RS-DDH predicts that C28H16N2 (C2/c) (at 4.5 GPa) has a computed band gap of 2.46 eV.
hybrid DFT (HSE06) predicts that Cs3SbO4 (Imm2) has a computed band gap of 4.39 eV.
hybrid DFT (HSE06) gives Hf4Mo (Fmmm, orthorhombic) a computed band gap of 0.00 eV.
r²SCAN+SOC predicts that In5AlAs4Sb2 (P3m1) (remark: doubtful: so small a gap may close between the k-points) has a computed band gap of 0.03 eV.